Simulation summary

Compound & System & Functional & Remark & Result \\
\hline
In2O3 in the amorphous state & In atom (bonded to 6 O at 2.10 to 2.27 Å), defect-free, melt-quenched sample 1 & HSE06 on r2SCAN geometries & such values missed their lab check, which had only other elements; a learned potential made the glass & quadrupole coupling C_Q of ¹¹⁵In -81 MHz \\
polar orthorhombic ZrO2 whose cation sites are 6.25% Al and 3.12% Si, with 1.56% of the O sites vacant to compensate & 0 GPa, Zr29Al2SiO63 quasirandom supercell, single configuration, single domain, 1-axis on the long axis, 3-axis on the polarization vector as defined from cubic fluorite & DFT-PBEsol & not checked against measurements; the polar phase is strongly distorted & elastic constant C44 65 GPa; elastic constant C55 32 GPa; elastic constant C66 71 GPa \\